Computed values

TiPtSi (P6_3mc) was studied in MS1, where its formation energy equals -0.95 eV per atom.
Ca2H2O2ClBr (P3m1) was studied in PET-MAD-S 1.6 (machine-learned potential), where its mean atomic volume equals 16.6 A^3/atom.
Within DFT (PBEsol), Mg2PtO4 (Pbam) is found to have a CBM effective mass of 0.84 mₑ.
Within DFT (PBEsol), CuAsTe (P-3m1) is found to have a C33 of 103.4 GPa, a C44 of 21.23 GPa, a Poisson's ratio (Voigt–Reuss–Hill average) of 0.377, a polycrystalline longitudinal elastic wave velocity v_l of 3.853 km/s, a polycrystalline shear wave velocity of 1.715 km/s and a θ_D from elastic constants of 198.5 K.
Within DFT (PBEsol), BaYO2Cl (P4mm) is found to have a formation energy of -3.08 eV per atom.
Within DFT (PBEsol), PbCdSn2TeSe3 (Pmmm) is found to have a B_0 of 56 GPa.
KSr3Zn2 (P4mm) was studied in SevenNet-0 (machine-learned potential), where its C44 equals 4.66 GPa, its Poisson's ratio (Voigt–Reuss–Hill average) equals 0.293, its polycrystalline longitudinal elastic wave velocity v_l equals 2.826 km/s, its polycrystalline shear wave velocity equals 1.528 km/s and its θ_D from elastic constants equals 147.4 K.
Within r2SCAN meta-GGA, Ti2Nb2N3 (I4/mmm) is found to have a phonon resistivity ρ_ph perpendicular to c at T = 300 K of 32.31 μΩ-cm, a ρ_ph(300 K) along c of 37.05 μΩ-cm, a λ of 0.673 and a mean free path of electrons at 300 K of 3.454 nm.
Within DFT (PBEsol), Al5P3BiSb (R3m) (shear strain of +1.8% between the [1-100] and [0001] directions) is found to have a theoretical band gap of 0.00 eV.
Within r2SCAN meta-GGA, LiBaOH (P4/nmm) is found to have a softest optical mode frequency at q = 0 (negative if unstable) of 78.95 1/cm, an average high-frequency dielectric constant of 3.930, a direction-averaged n(0) of 1.982 and a linear birefringence (e-ray index minus o-ray index) of 0.010.
Within HSE06 hybrid DFT, Cs2ZnF5 (P4/mmm) (+1% isotropic strain within the (001) plane) is found to have a mean atomic volume of 22.2 A^3/atom.
Sb2S2Se (R-3m) was studied in DFT-LDA, where its formation energy equals -0.29 eV per atom.
Within HSE12+SOC, Cd8S7Se (P3m1) is found to have a theoretical minimum direct band gap of 1.891 eV.
Within DFT (PBEsol), SrMgCu2Cd2 (P-3m1) is found to have a formation energy of -0.11 eV per atom.
Within DFT-LDA, W3TaSi2C6 (P3m1) is found to have a density of states within about 0.4 eV of the Fermi energy of 0.459 states/eV per atom.
ZrRhPt (P6_3/mmc) was studied in r2SCAN meta-GGA, where its density of states within about 0.2 eV of the Fermi energy equals 0.568 states/eV per atom, its free-carrier plasma energy averaged over all directions equals 3.890 eV, its intraband plasma frequency ω_p (E ∥ ab) equals 3.671 eV, its ω_p ∥ c equals 4.294 eV, its direction-averaged ρλ equals 14.56 10⁻¹⁶ Ω m² and its resistivity–mean free path product in the basal plane equals 18.65 10⁻¹⁶ Ω m².
Ca2Zn2GeSn (P-6m2) (lattice parameters set to Sr2Zn2GeSn values) was studied in r2SCAN meta-GGA, where its softest optical mode frequency at q = 0 (negative if unstable) equals 45.91 1/cm.
Within MACE-MPA-0+D3(BJ) (machine-learned potential), LiIrS2 (R-3m) is found to have a mean atomic volume of 15.9 A^3/atom.
Sr2P2O2S3 (C2/m) was studied in r2SCAN meta-GGA, where its ρ_calc equals 3.443 g/cm^3, its nearest-neighbor distance averaged over all atoms equals 2.107 angstrom, its a equals 12.88 angstrom, its b-axis lattice constant equals 3.720 angstrom, its cell length c equals 9.275 angstrom and its β (conventional cell) equals 127.5 °.
Within r2SCAN meta-GGA, RbBaBi (P6_3/mmc) (remark: without LO-TO splitting) is found to have a maximum zone-center phonon frequency (no LO-TO splitting) of 91 1/cm.
AgCuTl2S4 (I-42m) (+2.4% biaxial strain in the (001) plane) was studied in DFT (PBEsol) (remark: without LO-TO splitting), where its maximum zone-center phonon frequency (no LO-TO splitting) equals 284 1/cm.
Sc4Al3N7 (R-3m) was studied in vdW-DF2, where its direction-averaged hole mass m_h (harmonic mean) equals 0.467 mₑ.
When SrTe (Fm-3m) is measured, the refractive index is 2.408 (at 589 nm). NaCl-type SrTe was studied in G0W0+BSE, where its refractive index at λ = 589 nm from the Bethe–Salpeter equation equals 2.529.
Cu3PSe4 (P-43m) (-0.5% biaxial strain in the (001) plane) was studied in DFT (PBEsol), where its density of states within about 0.2 eV of the Fermi energy equals 0.327 states/eV per atom, its strain energy equals 0.205 meV atom⁻¹ and its mean in-plane stress (negative in compression) equals -0.350 GPa.